Formula & Symmetry & Method & Theoretical E_g^dir [eV] \\
\hline
YBi(PO4)2 & I-4m2 & HSE & 6.25 \\
rhombohedral Ti₃Sc₂Ca₃O₁₂ & R3 & HSE & 4.48 \\
monoclinic ZnLuF₅ & Cm & HSE & 7.87 \\
tetragonal Au₂HgO₄ & I4₁/a & HSE & 2.12 \\